formula & space group & system & theory & remark & result \\
\hline
Cu$_{2}$Ge & P4/nmm, No. 129 & neutral Vac$_{\mathrm{Cu}}$ (12-fold site), 24 atoms per supercell & r2SCAN+D3(BJ)-ATM & - & density of states within about 0.4 eV of the Fermi level 0.325 states/eV per atom \\
L12 Fe$_{3}$Pt & - & Ni$_{\mathrm{Pt}}$, sublattice concentration 1/8 & r2SCAN & - & density of states within about 0.4 eV of the Fermi level 0.854 states/eV per atom; spin polarisation near the Fermi level -74.44 %; net spin moment of the cell 74.59 μB; largest spin moment on one atom 3.102 μB \\
Fe$_{5}$Si & Cmmm, No. 65 & Ga$_{\mathrm{Si}}$, sublattice concentration 1/6 & r2SCAN & - & density of states within about 0.4 eV of the Fermi level 0.611 states/eV per atom; spin polarisation near the Fermi level -22.20 %; net spin moment of the cell 69.52 μB; largest spin moment on one atom 2.555 μB \\
Ti$_{3}$AgCu$_{4}$ & Pmm2, No. 25 & Au$_{\mathrm{Ag}}$, sublattice concentration 1/4 & LDA & - & density of states within about 0.4 eV of the Fermi level 0.838 states/eV per atom \\
Nb$_{3}$Pd$_{2}$ & I4/mmm, No. 139 & neutral O$_{\mathrm{i}}$, 25 atoms per supercell & HSEsol & - & density of states within about 0.4 eV of the Fermi level 0.560 states/eV per atom \\
WVS2Se2 & P3m1 & - & rVV10 & - & density of states within about 0.4 eV of the Fermi level 0.282 states/eV per atom; spin polarisation near the Fermi level -34.80 %; largest spin moment on one atom 0.808 μB \\
LiZrMn2Se6 & P-3m1 & neutral Se vacancy (next to 3 Zr), 30-atom cell & HSE06 & - & density of states within about 0.4 eV of the Fermi level 0.325 states/eV per atom; spin polarisation near the Fermi level 81.94 %; largest spin moment on one atom 4.077 μB \\
Nb$_{2}$AlC MAX phase & - & - & rSCAN & - & density of states within about 0.4 eV of the Fermi level 0.355 states/eV per atom \\
Ca$_{2}$Ir$_{4}$Ga$_{3}$Sn & P-4m2, No. 115 & - & r2SCAN & - & density of states within about 0.4 eV of the Fermi level 0.390 states/eV per atom \\
TaNbW$_{2}$Se$_{8}$ & P3m1, No. 156 & In$_{\mathrm{W}}$ (site 2 of 2), sublattice concentration 1/8 & r2SCAN+rVV10 & doubtful: the cells may differ in a second way, such as a distortion that only some of them made, so their differences needn't come from the stated change & density of states within about 0.4 eV of the Fermi level 0.469 states/eV per atom \\
hexagonal ZrO & P-62m & Ir substituting for Zr (6-fold site), 1 in 27 & optB88-vdW & - & density of states within about 0.4 eV of the Fermi level 0.150 states/eV per atom \\
NiB$_{4}$ & R-3m, No. 166 & P$_{\mathrm{B}}$ (7-fold site), sublattice concentration 1/52 & HISS & - & density of states within about 0.4 eV of the Fermi level 0.100 states/eV per atom \\